Calculated properties

Calculations on the initial uptake of MoCl5 after the inhibitor butylphosphonic acid (100 Pa; a layer with a one-molecule gap in each cell wherever it stays) on clean Mo(110) surface versus an a-TiO₂ surface with 4.1 OH groups per nm² (at 10 Pa precursor) with transition-state theory on optB88-vdW//r2SCAN+rVV10 (no better than guessing on published processes) (remark: r2SCAN+rVV10 missed its lab check on sticking probabilities; first steps on ideal surfaces, not a film's selectivity; one patch of a glass that a learned potential made; this approach missed its lab check on selectivity) yield a log10 of the Mo(110)/TiO₂ uptake rate ratio at 250 °C of 0.1.